First-principles data

With r2SCAN meta-GGA, we obtain for an atomically thin sheet of titanium(III) oxychloride (on the lattice of VOCl) a work function of 4.51 eV.
With DFT (PBE), we obtain for an atomically thin sheet of HfTi2Se6 (-1.2% uniaxial strain in its plane, at right angles to a shortest lattice vector) a work function of 5.22 eV.
Calculations on an atomically thin sheet of ordered ReS1.5Se0.5 with r²SCAN+rVV10 (remark: doubtful: the cells may differ in a second way, such as a distortion that only some of them made, so their differences needn't come from the stated change) yield a work function of 4.60 eV.
With DFT (PBEsol), we obtain for an atomically thin sheet of ZrTiS2Se2 (+1% uniaxial strain in its plane, at right angles to a shortest lattice vector) a work function of 5.50 eV.